{"compound": "(2×1)-reconstructed Si(100) with one Br on every dimer atom after Br→F exchange of 5.1 per nm²", "system": "1.18 nm² surface cell", "method": "HSE06//r2SCAN+rVV10", "remark": "r2SCAN+rVV10 missed its lab check on level shifts", "E_VBM − E_vac for the upper half of the slab [eV]": -6.81, "conduction band edge of the slab's upper half on the absolute (vacuum) scale [eV]": -5.12}
{"compound": "Cl added to a Si dangling bond backed by two C and one N, near the interface between nitrided SiO2 and the (11-20) face of 4H-SiC", "system": "0.7 Å into the 4H-SiC from interface 1", "method": "HSE06", "remark": "one site in one model", "net magnetic moment (spin only) in charge state 0 [μB]": 0.00, "shortest bond length of the Cl atom, to Si, charge state 0 [Å]": 2.037, "IAO charge of the Cl atom, charge state 0 [e]": -0.26}
{"compound": "trigonal Al3Ni2", "space_group": "P-3m1, trigonal", "system": "migration of the S interstitial, resting configuration: S substituting for Ni, displaced Ni atom pushed off its site, minimum-diffusivity direction [001]", "method": "PBEsol + harmonic transition-state theory on rescaled r2SCAN geometries and vibrations", "remark": "not checked against measurements; the lowest interstitial has a host atom off its site, which may take a high barrier to reach; in the undisturbed crystal it would dissolve less, bind to vacancies more strongly and perhaps move faster; one saddle of the network is mostly a move of host atoms, with an assumed prefactor; reaching this path from the most stable site may cost more", "common logarithm of the diffusion constant in m² s⁻¹ at 100 °C": -42.6, "common logarithm of the diffusion constant in m² s⁻¹ at 400 °C": -26.3, "common logarithm of the diffusion constant in m² s⁻¹ at 800 °C": -18.8, "diffusion Ea (local Arrhenius slope, 400 °C) [eV]": 2.71, "log10 D0 (D0 in m²/s, T = 400 °C)": -6.1}
{"compound": "bare In0.5Ga0.5As(110)", "system": "surface As atom (bonded to 2 Ga and In, and to Hf of the adsorbate; 0.5 Å below the adsorbate-free surface's top heavy atom) beside intact adsorbed HfCl4, coverage 0.69 per nm²", "method": "PBEsol ΔSCF on r2SCAN+rVV10 geometries", "remark": "its lab check passed, but had no case like this; the alloy is an ordered stand-in; its calibration, in a metal, may not carry over", "As 3d5/2 core-level binding energy (CLBE, from the surface's pre-adsorption vacuum level, aligned to one measured peak) [eV]": 45.76}
{"compound": "isolated V atom on substrate-free single-layer h-BN with a 21.8° misorientation tilt boundary of pentagons and heptagons having homonuclear N-N bonds", "method": "r2SCAN+rVV10", "remark": "this method missed its lab check", "−ΔE_ads at the most stable site, relative to the free atom [eV]": 2.79, "energy of the transition state for crossing the sheet, with the free atom as zero [eV]": 0.01, "lowest-energy-site energy with respect to bulk vanadium [eV]": 2.12, "transition-state energy of through-layer migration, bulk vanadium as reference [eV]": 4.92, "energy at the most stable site relative to an adatom on the pristine sheet [eV]": -2.13, "transition-state energy for passing through the sheet, relative to an adatom on the pristine sheet [eV]": 0.68}
{"compound": "gas-phase dissociative ionization e⁻ + MnCp(CO)2(PH3) → Mn(CO)2(PH3) + Cp⁺ + 2 e⁻", "method": "r2SCAN-D4//ωB97X-D3(BJ)", "remark": "not checked against measurements; the double hybrid and the other functionals disagree", "thermochemical threshold at 0 K [eV]": 12.89}
{"compound": "gaseous Co(CF3)(CO)3", "system": "name: tricarbonyl(trifluoromethyl)cobalt", "method": "G0W0@ωB97X-D3(BJ)//ωB97X-D3(BJ)", "remark": "not checked against measurements; a ground state's spin is unsure", "binding energy of occupied level 7, counted from the highest, with levels of like energy grouped [eV]": 15.7, "binding energy of occupied level 8, counted from the highest, with levels of like energy grouped [eV]": 15.8, "binding energy of occupied level 9, counted from the highest, with levels of like energy grouped [eV]": 15.8, "binding energy of occupied level 10, counted from the highest, with levels of like energy grouped [eV]": 16.5, "binding energy of occupied level 11, counted from the highest, with levels of like energy grouped [eV]": 16.9, "binding energy of occupied level 12, counted from the highest, with levels of like energy grouped [eV]": 17.4}
{"compound": "substitutional yttrium on an tungsten site in a-WSi2", "system": "site-averaged", "method": "RPBE on r2SCAN geometries", "remark": "not checked against measurements; a learned potential made the glass; sites were chosen for an easy hop of the host's atom", "barrier to jump into a neighbouring W vacancy [eV]": 0.47}
{"compound": "A-type La2O3", "system": "Ge substituting for La (Ge_{La}), charge 0, spin 1/2, about C3v symmetry, nucleus: Ge with 4 O at 1.89 to 1.93 Å, part of the defect and with the most spin", "method": "PBEsol on HSE06 geometries", "remark": "this charge is never the stable one; the isotropic part lacks core polarization", "a_iso(⁷³Ge) [MHz]": -660, "b(⁷³Ge) (hyperfine tensor with A∥ = a + 2b) [MHz]": -9.65}
{"compound": "an adatom of Ni on the Se face on free-standing monolayer MoSSe (Janus 2H)", "method": "rev-vdW-DF2", "remark": "not checked against measurements", "binding energy of the free neutral atom to the sheet (positive if bound) [eV]": 2.91}
{"compound": "GaAs", "system": "Ga on the As site complexed with Si substituting for As (Ga_{As}–Si_{As}), charge +1, spin 1, about Cs symmetry, nucleus: Si with 4 Ga at 2.36 to 2.45 Å, part of the defect, 4.05 Å from the atom with the most spin", "method": "PBEsol on HSE06 geometries", "remark": "the ground state is unsure; a mean over unlike nuclei or directions; not a gapped ground state in this method", "atomic spin population (Voronoi partitioning) [electrons]": 0.008}
{"compound": "the reaction CoCp2* → Co(cyclo[CCHCHCHCH])(Cp)* + H* on Co/Si-terminated CoSi(100) precovered with 10.2 H per nm²", "system": "1.56 nm² cell", "method": "harmonic transition-state theory on r2SCAN+rVV10//rev-vdW-DF2", "remark": "the same calculation in rev-vdW-DF2 missed its lab check on clean surfaces' barriers; any barrier to entering the layer is left out; the slab's lower magnetic state isn't used; may be too fast, as any rise to the separated fragments isn't counted", "log10(reaction probability per collision from the gas) at 300 °C, site blocking by the layer ignored": 0.0}
{"compound": "surface-chlorinated rutile-type TiO2(110) with Cl areal densities of 2.6 nm⁻² (terminal) and 2.6 nm⁻² (bridging)", "system": "etch step *TiCl2 + HF(g) → *TiCl2-F + H (on 1 O), where F is shared with Ti (HF splitting its H-F bond), reactant geometry around one Ti of the site: r(Ti-O) = 1.83, 1.84, 1.96, 2.01 Å, r(Ti-Cl) = 2.47, 2.50 Å, in-plane cell area 1.15 nm²", "method": "r2SCAN+rVV10", "remark": "not checked against measurements; includes the strain of a crowded layer; sensitive to the slab's thickness", "adsorption energy of the unreacted molecule (negative = exothermic) [eV]": -0.99}
{"compound": "ZnSe", "system": "P substituting for Se (P_{Se}), net charge -1 per defect, number density 1 x 10^20/cm^3, scattering by free charge carriers excluded", "method": "PBEsol (partly with r2SCAN force constants) + T-matrix and Boltzmann transport", "remark": "the same calculation in r2SCAN missed its lab check on dopants that give free carriers; the defect's scattering is probably a little low", "average defect scattering rate of 0.5 THz phonons from the force-constant difference alone [ns⁻¹]": 0.0019, "average defect scattering rate of 1 THz phonons from the force-constant difference alone [ns⁻¹]": 0.071, "average defect scattering rate of 1.5 THz phonons from the force-constant difference alone [ns⁻¹]": 2.0, "average defect scattering rate of 2 THz phonons from the force-constant difference alone [ns⁻¹]": 17, "average defect scattering rate of 3 THz phonons from the force-constant difference alone [ns⁻¹]": 8.0}
{"compound": "am-SiO2 with 4.1 F per nm² of surface", "system": "etch step (*O)SiF3 + CF3(g) → *O• + SiF3(CF3)(g) (CF3• breaking the last Si-O back bond, from the Si side; once the site has reacted with 2 HF), bonded neighbors of one Si in the initial state: F (1.56 Å), F (1.57 Å), F (1.57 Å), O (1.60 Å), lateral cell area 1.45 nm²", "method": "HSE06-D3(BJ)//r2SCAN+rVV10 with a ωB97M-V cluster correction", "remark": "not checked against measurements; one patch of a glass that a learned potential made; one site of one small amorphous model; the surface is metastable, as it has a lower form", "adsorption energy of the unreacted molecule (negative = exothermic) [eV]": -0.14}
{"compound": "the gas-phase oxidative addition Pt(acac)2 + CH4 → PtH(acac)2(CH3)", "system": "acac: acetylacetonate", "method": "PW6B95-D3(BJ)//ωB97X-D3(BJ)", "remark": "the same calculation in ωB97M-V missed its lab check on transition metals' reaction enthalpies", "298 K reaction enthalpy [kJ mol⁻¹]": 77.0}